## gas-phase silylation reaction HfI4 + SiH2Cl2 → Hf(SiHCl2)I3 + HI
PW6B95-D3(BJ)//ωB97X-D3(BJ) results
remark: not checked against measurements; an atom bridges the metal and another atom in the product
H(products) − H(reactants) at 298 K: 171.5 kJ mol⁻¹

## reaction Ni(iPr-dad)2* → Ni(iPr-dad)* + iPr-dad* on Al-terminated Ni2Al3(10-11), iPr-dad: 1,4-diisopropyl-1,4-diazabutadiene
r2SCAN+rVV10//rev-vdW-DF2 results
remark: this method puts whole depositions too far uphill; the surface itself rearranges
ΔE of reaction with adsorbates at infinite separation: -4.18 eV

## amorphous In-Ga-Zn-O (In:Ga:Zn = 1:1:2), Ga atom (bonded to 4 O; to 5 O without the defect; 2.81 Å from the defect) at interstitial H (charge -1; as a hydroxyl; nearest metals Zn at 2.5 Å, Ga at 2.5 Å, Zn at 2.6 Å, Ga at 2.7 Å and Zn at 2.8 Å)
r2SCAN results
remark: not checked against measurements; a learned potential made the glass; metals trap two of the electrons, and in HSE06 such forms are almost never as stable as charge +1; includes a lasting rearrangement of the glass; without the cell's charged background, about 0.2 eV higher per unit of positive charge; with the core hole its sign may differ
initial-state Ga 1s core-level binding energy shift relative to the Ga average in the defect-free film: 0.47 eV
initial-state ΔBE(Ga 1s) vs. the same atom without the defect: 0.20 eV

## baddeleyite-type HfO2, yttrium–sulfur defect pair (Y_Hf–S_O), charge +3, on the O site with 3 Hf at 2.04 to 2.14 Å, atom: Y with 6 O at 2.11 to 2.29 Å and 1 S at 3.09 Å, part of the defect
r2SCAN ΔSCF results
remark: such values missed their lab check, which had only other elements
Y 3d core-level binding energy shift relative to substitutional Y on the Hf site in charge state -1: 1.37 eV
initial-state Y 3d binding-energy shift with respect to the Y_Hf defect with charge -1: 1.40 eV
final-state relaxation contribution to the Y 3d BE shift (reference: Y on the Hf sublattice at charge -1): -0.03 eV

## V_S + O near the interface of amorphous HfO2 on single-layer MoS2, within 1L MoS2, 1.5 Å away from interface no. 1
r2SCAN+rVV10 results
remark: one site in one model; not checked against measurements
passivation energy relative to molecular O2, E_F at mid-gap of single-layer MoS2, negative when exothermic: -4.31 eV
passivation reaction energy (negative if exothermic) from H2O, releasing H2 (Fermi level at mid-gap of monolayer MoS2): -1.82 eV

## amorphous Ga-Zn oxide (Ga:Zn = 1:1), O atom (bonded to 1 Ga and 2 Zn; 3.56 Å from the defect) (the lower in coupling of 2 such) at an O vacancy holding one H (charge +1; as H on metal; the missing O was bonded to 2 Ga and 1 Zn; nearest metals Ga at 1.8 Å, Zn at 2.0 Å, Ga at 2.8 Å, Ga at 3.5 Å and Ga at 3.6 Å)
LAK on r2SCAN geometries results
remark: such values missed their lab check; a learned potential made the glass
¹⁷O quadrupolar coupling constant C_Q: 3.47 MHz

## bare Ir(111), reaction SiCl4 → SiCl3* + Cl* (dissociative adsorption), 1.02 nm² cell
rev-vdW-DF2//r2SCAN+rVV10 results
remark: r2SCAN+rVV10 missed its lab check on barriers
forward reaction barrier from the adsorbed state: 0.01 eV
E_TS relative to separated reactants: -0.83 eV
activation energy of the reverse reaction: 0.84 eV
effective energy barrier (largest climb from any state to any later state on the path): 0.01 eV

## α-cristobalite SiO2(101) surface with 4.9 single silanol groups/nm², reaction Mg-O-H* + SiMe3(NMe2) → Mg-O-SiMe3* + HNMe2 (next cycle's ligand exchange; following O-H* + MgCp2 → O-Mg(C5H5)* + CpH and then O-Mg(C5H5)* + H2O → O-Mg(OH)* + CpH; the grafted Mg is bonded to two O and one OH of the surface), periodic cell with a 1.63 nm² cross section
r2SCAN+rVV10 results
remark: the reference surface relaxed to a lower form; the starting fragment isn't quite the equation's
highest occupied orbital energy E_HOMO of the unreacted slab (vacuum level at zero): -7.03 eV
energy of the slab's lowest unoccupied state relative to the vacuum level before reaction: -1.30 eV

## surface step AlH(CH3)2(ads) → AlH(CH3)(ads) + CH3(ads) on Al/Rh-terminated RhAl(110) with a preadsorbed CH2CHCH2 coverage of 3.0 nm⁻², simulation cell of 1.01 nm² in the surface plane
rev-vdW-DF2 results
remark: this method missed its lab check on clean surfaces' barriers; the saddle has no imaginary mode on a rigid slab
activation energy (E_a) relative to the adsorbed reactant state: 0.96 eV
E_TS − E(separately adsorbed products): 0.85 eV
TS energy vs. gas-phase reactant: -1.42 eV

## cubic Pt [Fm-3m], free-standing 1.13 nm thick (111) film, 5 atomic planes, ordered array of 7.5 H adatoms per nm² on the upper surface, at 300 K, current flow in the [1-21] direction
PBEsol + non-self-consistent spin-orbit coupling results
remark: not checked against measurements
ballistic conductance divided by width (G_b/W): 20.6 G₀/nm
Sharvin conductance per unit area: 1.41 ×10¹⁵ S/m²
ballistic conductance per area normalized to the bulk value: 0.796
conductivity relative to bulk at the same constant relaxation time: 0.634
ballistic conductance relative to the clean film along the same crystal direction: 0.930

## product complex of the vapor-phase ligand redistribution MoH2(O)Cl2 + AlH3 → MoH3(O)Cl + AlH2Cl, singlet state
PBE0-D3(BJ)//ωB97X-D3(BJ) (ωB97X-V for some structures) results
remark: not checked against measurements
298 K enthalpy referenced to the isolated reactants: -222.9 kJ mol⁻¹

## dissociative electron attachment to GeH3N(SiMe3)2 in the gas phase yielding neutral GeH3 and the N(SiMe3)2⁻ anion, hmds: bis(trimethylsilyl)amido
B2GP-PLYP-D3(BJ)//ωB97X-D3(BJ) results
remark: not checked against measurements
thermodynamic threshold energy at 0 K: 1.31 eV

## LaF3(0001) facet, ligand transfer F* + SnCl4 → Cl* + SnFCl3, which hands Cl to a top La atom (originally bonded to 9 F), lateral cell area of 1.33 nm²
transition-state theory on RPBE//r2SCAN+rVV10 results
remark: r2SCAN+rVV10 missed its lab check on barriers; a lower path may exist
lg(r/s⁻¹) per free surface site at 150 °C, starting from the gas at a pressure of 1 Torr: -19.4
lg(r/s⁻¹) per free surface site at 250 °C, starting from the gas at a pressure of 1 Torr: -15.7
lg(r/s⁻¹) per free surface site at 350 °C, starting from the gas at a pressure of 1 Torr: -13.2

## near-interface Si dangling bond with one O and two Si back-bonds at SiO2-covered Si0.75Ge0.25(001) strained to Si, 0.7 Å into the Si0.75Ge0.25 from interface 2, total charge 0, reaction: Si• + H2 → Si-H + H
LC-ωPBE results
remark: one path at one site in one model; the same calculation in HSE06 missed its lab check
asymptotic reaction energy (separated reactants to separated products): 1.09 eV

## gaseous P(OH)2, name: dihydroxophosphorus
binary-encounter-Bethe (BEB) theory on G0W0 levels//ωB97X-D3(BJ) results
remark: this method missed its lab check
maximum total electron ionization cross section σ_max: 7.42 Å²

## Si(CH3)(OH)2–OSiH3 + HF2⁻(aq) (Si–O cleavage, low-k SiCOH cluster model), 2 extra explicit H2O, [etchant] = 1 M, associative pathway
DLPNO-CCSD(T)/CBS//B3LYP-D4 plus ωB97M-V/SMD solvation results
remark: this method missed its lab check; the change with temperature is unreliable
log₁₀(k_TST/s⁻¹) per bond (80 °C, [etchant] = 1 M): 2.6

## H2O adsorbed on Rh(211) precovered with 1.7 (Cp) per nm², 1.78 nm² cell
rev-vdW-DF2 results
remark: this method missed its lab check on clean surfaces; the search may have missed a lower arrangement of the layer
chemisorption or physisorption energy (negative if bound): -0.63 eV

## hydroxylated α-Al2O3(0001), with 15.3 bridging OH per nm², reaction O-H* + (O)2TiCl2* → (O)3TiCl* + HCl (later ligand exchange; following O-H* + TiCl4 → O-TiCl3* + HCl and then O-H* + O-TiCl3* → (O)2TiCl2* + HCl; the grafted Ti is bonded to two O and one OH of the surface), 1.37 nm² cell
r2SCAN+rVV10 results
remark: the saddle covers only part of the step
transition-state interatomic distance of the H–Cl bond made in the reaction: 1.88 angstrom
d(O–H) at the TS (bond cleaved): 1.05 angstrom
d(Ti–Cl) at the TS (bond cleaved): 3.13 angstrom
lower limit of the transition-state imaginary frequency: 59 cm⁻¹

## reaction CO* → C* + O* on Si-terminated tetragonal WSi2(112) precovered with 9.6 CO per nm², simulation cell of 1.24 nm² in the surface plane
rev-vdW-DF2 results
remark: this method missed its lab check on clean surfaces' barriers; the surface itself rearranges; an adsorbed state may be short-lived; the layer has a lower arrangement that the search missed; the search may have missed a lower arrangement of the layer; may include a further rebuilding of the surface; the layer is metastable
activation energy (E_a) relative to the adsorbed reactant state: 0.98 eV

## vacant O site near the interface of orthorhombic-phase Hf0.5Zr0.5O2(100) on amorphous SiO2, 1.8 Å into the amorphous SiO2 from interface 1, total charge 0, reaction: Si-Si + HF → Si-F + H-Si
RPBE results
remark: one path at one site in one model; an end point may not be fully relaxed; may include a change elsewhere in the stack; the path dips below its end; the products have a lower arrangement; not checked against measurements
final-state energy relative to the isolated neutral site and gas-phase HF: 0.66 eV

## diffusion of the Si self-interstitial along the coincidence interface of B20 CoSi(001) with bcc Ta(110), heterointerface cell of 6:15 surface cells at 1°, Ta lattice strained to fit by 2.7% and -3.2%
PBEsol results
remark: the same calculation in r2SCAN missed its lab check; an idealized interface; not relaxed in its magnetic state; the interface was relaxed in a higher electronic state
E_m along [100]: 1.71 eV
E_m along [010]: 1.71 eV

## Ar at the Σ13 (431)[-111] symmetric tilt grain boundary in bcc Mo, one solute atom per 1.01 nm²
PBEsol results
remark: the same calculation in r2SCAN missed its lab check
E_seg,min (from a bulk Mo substitutional site, negative if bound): -1.54 eV

## P substituting for Ir at the coincidence interface of IrAl(110) with Ta-terminated WC-type TaN(0001), area per solute 1.14 nm², supercell with 9:16 surface cells, rotation angle 5.9°, in-plane strains in TaN of -0.4% and -4.2%
PBEsol results
remark: the same calculation in r2SCAN missed its lab check; an idealized interface, with no sites tried inside the TaN; the conductor would break within itself first
Δ(2γ_int) per solute atom in the Rice-Wang model, solute on the IrAl fracture surface (negative = embrittling): -0.17 eV

## the reaction TaI5* → TaI4* + I* on Si-terminated TaSi2(10-12) precovered with 3.9 N(CH3)2 per nm², 1.53 nm² cell
harmonic transition-state theory on RPBE//rev-vdW-DF2 results
remark: an adsorbed state may be short-lived; it may split as it lands; the surface itself rearranges; may be too fast, as any rise to the separated fragments isn't counted
decadic logarithm of the forward rate coefficient in s⁻¹ at 200 °C: -3.5
decadic logarithm of the forward rate coefficient in s⁻¹ at 300 °C: -0.7
decadic logarithm of the forward rate coefficient in s⁻¹ at 400 °C: 1.3